## YNbO4 (yttrium niobate) (space group Cmmm)
PBEsol results
remark: without LO-TO splitting
highest phonon wavenumber at q = 0 (without LO–TO splitting): 785 cm⁻¹
observed: YNbO4 (M fergusonite (monoclinic), C2/c): highest zone-centre phonon 815 cm⁻¹ (powder, Raman-active modes only, Raman spectroscopy)